Calculated properties

With DFT-PBEsol, we obtain for the band of the O-C stretch of CH3 bonded to O (mixed with the Hf-O stretch of O bonded to C and Hf; the highest in wavenumber of 3 such; one mode per cell) at the reacting site before the step O-Hf(OMe)3* + H2O → O-Hf(OH)(OMe)2* + MeOH (earlier: Hf(OMe)4 monomer binds at O-H and loses OMe as MeOH) on hydroxylated α-cristobalite SiO<sub>2</sub>(101) (single silanols, 4.9 OH/nm²) (in-plane cell area of 1.6 nm²) (remark: such values missed their lab check in r2SCAN+rVV10) a band position (harmonic approximation) of 1210 1/cm.
Calculations on the band of the antisymmetric Rh-N stretch of NH2 bonded to two Rh (2 modes per cell) at the reacting site after the step N2H4 → NH2* + NH2* (N2H4 dissociates at its N-N bond) on bare rhodium (111) substrate (in-plane cell area of 1.0 nm²) with DFT-PBEsol (remark: the product may have lower forms) yield a bond length averaged over the stretching bonds of 2.045 angstrom.
With HSE06//r2SCAN+rVV10, we obtain for the reaction H(surface) + HCl(g) → Cl(surface) + H2(g) on 4H-SiC(0001) (top Si atoms each bonded to one H) after replacing 3.1 H/nm² with Cl (surface area of 0.98 nm² per cell) (remark: r2SCAN+rVV10 missed its lab check on metals; on the hexagonally stacked one of this polytype's two terraces) a mean ΔE<sub>rxn</sub> from zero up to this coverage of -0.72 eV and a mean differential reaction energy over the coverage step from 1.0 per nm² to this coverage of -0.72 eV.
Calculations on the O interstitial in Mo<sub>2</sub>C (molybdenum hemicarbide) (Pbcn, #60) (O<sub>2</sub> partial pressure of 1 bar, provided no compound precipitates) with PBEsol on rescaled r2SCAN geometries (remark: not checked against measurements; the lowest interstitial has a host atom off its site, which may take a high barrier to reach; in the undisturbed crystal it would dissolve less, bind to vacancies more strongly and perhaps move faster) yield a common logarithm of the equilibrium O-to-host atom ratio in solid solution at 400 °C of -2.5 and a common logarithm of the equilibrium O-to-host atom ratio in solid solution at 800 °C of -3.3.
With rev-vdW-DF2, we obtain for the band of the Sn-H stretch of SnH bonded to three Si (one mode per cell) at the reacting site after the step AsH3(g) → AsH2* + H* (at the two atoms of one dimer (bare Si and bare Sn)) on clean Si(001)-(2×1) surface (in-plane cell area of 2.4 nm²) (remark: the product may have lower forms) a bond length averaged over the stretching bonds of 1.732 angstrom.
Calculations on an extra Zn atom in amorphous Ti38B25N37 (relaxed from the largest voids, mean over sites) with DFT-r2SCAN (remark: a learned potential made the glass) yield a net atomic charge of Zn at its resting site from Bader analysis of 0.51 e, an atoms-in-molecules (AIM) volume of Zn at its stable site of 12.3 Å³, a m_Zn at the local minimum of 0 Bohr magnetons and a d<sub>NN</sub> of Zn at its relaxed site of 2.03 angstrom.
With RPBE//rev-vdW-DF2, we obtain for HCOOH(ads) → HCO(ads) + OH(ads) on Ru(0001) at a p-cymene precoverage of 0.6 nm⁻² (1.59 nm² cell, cymene: p-cymene) (remark: not checked against measurements; an adsorbed state may be short-lived) a reaction energy at infinite separation of the adsorbed species of -0.17 eV.
With PBE0-D3(BJ)//ωB97X-D3(BJ), we obtain for gaseous Y(NCO)3 (name: tris(isocyanato)yttrium) (remark: not checked against measurements) an ionisation energy (vertical) of 10.08 eV, a first adiabatic ionization energy of 9.90 eV, an EA_vert of 1.54 eV, an adiabatic electron affinity EA_ad of 1.68 eV and a vertical detachment energy of the anion of 1.98 eV.
Calculations on the ligand transfer F* + B(OCH3)3 → OCH3* + BF(OCH3)2, which hands OCH3 to a top Zn atom (originally bonded to 4 F and 1 O) on fluorinated wurtzite ZnO(10-10), with 11.9 F per nm² (1.34 nm² cell) with rev-vdW-DF2//r2SCAN+rVV10 (remark: r2SCAN+rVV10 missed its lab check on barriers; a higher saddle may lie on the way; a lower path may exist; the saddle covers only part of the step; the surface is metastable, as it has a lower form) yield a transition-state energy relative to the adsorbed products of 0.03 eV.
With DFT-PBEsol, we obtain for wurtzite GaN alloyed with Mg and Ta at 8.33% and 4.17% of the cation sites, respectively (zero stress, one Ga<sub>42</sub>Mg<sub>4</sub>Ta<sub>2</sub>N<sub>48</sub> SQS supercell, best unconstrained minimum-energy path found for switching 48 f.u.) (remark: not checked against measurements) an energy barrier to polarisation reversal, ΔE<sub>b</sub> of 104.2 meV per formula unit.
With PBEsol on HSE06 geometries, we obtain for Be on the Al site in corundum (aluminium oxide) (charge +1, spin 1, about C1 symmetry, nucleus: Al with 6 O at 1.84 to 2.02 Å, 1.98 Å from the atom with the most spin) a ²⁷Al nuclear quadrupole coupling constant (NQCC) of 4.08 MHz and a N↑ − N↓ in the atom's Voronoi cell of -0.008 electrons.
With HSE06 on r2SCAN+rVV10 geometries, we obtain for monoclinic P21/c ZrO<sub>2</sub> with 6.25% cation-site Ba doping and 3.12% of O sites vacant for charge compensation (in-plane lattice fixed to the polar phase's (111) plane at +2% biaxial strain, most stable orientation of this phase, one Zr<sub>30</sub>Ba<sub>2</sub>O<sub>62</sub> special quasirandom structure) (remark: not checked against measurements; the polar phase is strongly distorted) an energy relative to the polar o-phase (Pca2_1) film of -1.8 meV per formula unit.